Computed values

Compound & Symmetry & Theory & E_form [eV atom⁻¹] \\
\hline
CaSb2O4 & P4_2/mbc & r2SCAN & -1.97 \\